Calculated properties

K<sub>4</sub>Na<sub>2</sub>AsP (P-6m2, No. 187) | r2SCAN+rVV10 shifted to the HSE06 gap | ordinary index n<sub>o</sub> at 589 nm (E ⊥ c): 2.95 | index of refraction along c at a wavelength of 589 nm: 3.06